{"formula": "ScGe", "sg": "#194", "case": "Ga at infinite dilution", "xc": "PBEsol", "enthalpy of solution of Ga [eV]": 0.62, "E_sol(Ga) at the solubility limit [eV]": 0.92, "ΔV per Ga atom [Å3]": 1.4, "heat of solution at saturation minus that from the element [eV]": 0.30}